Compound; Case; Theory; Remark; Nearest Si neighbour distance from the F solute [Å]; Nearest Ti neighbour distance from the F solute [Å]; Nearest Mo neighbour distance from the F solute [Å]; Q_Bader(F solute) [e]; Site volume of the F solute from Voronoi tessellation [Å3]
interstitial F at the coincidence interface of tetragonal MoSi2(110) with TiN(001); most stable site, one solute atom per 1.06 nm², matched at 6:12 surface cells, rotated by 1.7°, TiN strained by 2.7% and -3.8%; r2SCAN; an idealized interface, with no sites tried inside the TiN; 1.71; 1.95; 2.21; -0.92; 10.8